Task: estimate the HSE06 on r²SCAN geometries result for an O atom (neighbours Zn at 1.94 Å (which has 4 O), Zn at 1.98 Å (4 O), In at 2.14 Å (5 O), In at 2.49 Å (6 O); 2.4 Å from the defect) at interstitial H (charge -1; as H on metal; nearest metals Zn at 1.7 Å, In at 1.9 Å, Zn at 2.2 Å, In at 2.5 Å and Zn at 2.9 Å) in amorphous In-Zn oxide (In:Zn = 1:3) (remark: such values missed their lab check; a learned potential made the glass; usually not the lowest form at this charge).
Answer: C_Q(¹⁷O) -1.83 MHz and asymmetry parameter of the nuclear quadrupole interaction 0.74

Q: What does r²SCAN ΔSCF on HSE06 geometries give for an O atom (bonded to 2 Ge at 1.74 to 1.76 Å with an angle of 151°; 3.0 Å from the defect's centre; 1.3 Å into the amorphous GeO2 from the interface) at an O vacancy (charge 0; 0.1 Å into the amorphous GeO2 from the interface) in a stack of GeO2 on Ge(001) (remark: atoms' shifts narrowly missed their lab check; one small model of the interface)?
A: The O 1s binding energy shift relative to the average inside the defect-free amorphous GeO$_{2}$ is -0.70 eV.